First-principles data

HSE06 on r²SCAN geometries predicts that an O atom (bonded to 2 Ga and 1 Zn at 1.79 to 2.09 Å) in non-crystalline Ga-Zn oxide of metal composition Ga:Zn = 5:1 (pristine structure from quench run 6) (remark: such values missed their lab check; a learned potential made the glass) has a quadrupole coupling C_Q of ¹⁷O of 5.03 MHz.

transition-state theory with Eckart tunneling on PBE0-D3(BJ)//ωB97X-D3(BJ) gives the gas-phase abstraction Rh(EtCp)(cod) + H → Rh(cyclo[C(CHCH3)CHCHCHCH])(cod) + H2 (cod: 1,5-cyclooctadiene) (remark: not checked against measurements) a log10 of the rate constant in cm³ molecule⁻¹ s⁻¹ (100 °C, high-pressure limit) of -11.2, a log10 of the rate constant in cm³ molecule⁻¹ s⁻¹ (200 °C, high-pressure limit) of -11.0, a log10 of the rate constant in cm³ molecule⁻¹ s⁻¹ (300 °C, high-pressure limit) of -10.9 and a log10 of the rate constant in cm³ molecule⁻¹ s⁻¹ (400 °C, high-pressure limit) of -10.8.

PBE0-D3(BJ)/SMD//B3LYP-D4 predicts that the aqueous cleavage of the In-O bond of In(OH)2(H2O)-OGa(OH)2(H2O) (a cluster model of an oxide of In, Ga, Zn or Sn, such as IGZO or ITO) by H2O2 (keeping its O-O bond) (3 extra explicit H2O, [etchant] = 1 M, incoming ligand coordinates to the metal first) (remark: this method missed its lab check; includes the metal's uptake of water; the metal may hold too few waters; forms with a further bridge, which can be much lower, were left out) has a Gibbs energy of the third transition state relative to the separated reactants (In-O breaks, 25 °C) of 3.9 kJ/mol.

vdW-DF2 predicts that Si(OEt)4 adsorbed on bare TiN(111), ending in Ti (coverage 0.68 per nm², reacted: split into SiC6H15O3 (on Ti) and C2H5O (on Ti), 1 Si-O bond opened) (remark: the same calculation in r2SCAN+rVV10 missed its lab check; other products may be lower) has a reactive adsorption energy from the gas (negative if exothermic) of -3.91 eV.

BEEF-vdW on rev-vdW-DF2 geometries predicts that an ordered monolayer of the thiol C4H10S (R-SH → RS* + ½ H2, R = butyl) on bare RuAl(110) (3.19 molecules per nm², 2 per cell) (remark: not checked against measurements; r2SCAN+rVV10's magnetism here may be an artefact) has a reaction energy per molecule (from the uncoated surface and the gas, negative if favourable) of -1.93 eV and a work function of the uncoated surface of 4.91 eV.

ωB97X-D3(BJ) predicts that the gas-phase addition Mo((CH3)3CN)2Cl2 + H2 → MoH((CH3)3CNH)((CH3)3CN)Cl2 has an activation entropy at 298 K and 1 bar (from separated reactants, singlet path) of -118.2 J/(mol K) and a zero-point contribution to the activation enthalpy (from separated reactants, singlet path) of 11.2 kJ/mol.

r²SCAN on r²SCAN+rVV10 geometries predicts that the adsorbed product of the step O-H* + ZrCp(NMe2)3 → O-Zr(C5H5)(NMe2)2* + HNMe2 on hydroxylated wurtzite ZnO(0001) (5.6 bridging OH/nm²) (θ = 0.92 nm⁻²) (remark: the slab has an unscreened polarization field; the product may have lower forms) has a shift of the vacuum level by the adsorbate (relative to the adsorbate-free surface) of 1.36 eV.

r²SCAN on r²SCAN+rVV10 geometries predicts that an F atom (in F4H3N2W; bonded to W) of the adsorbed product of the step O-WF5* + N2H4 → O-WF4(NHNH2)* + HF (earlier: WF6 binds at O-H and loses F as HF) on α-cristobalite SiO$_{2}$(101) slab with single (Q3) silanols at a coverage of 4.9 nm⁻² (θ = 0.61 nm⁻²) (remark: the product may have lower forms) has a Bader charge of F (ground state) of -0.61 e.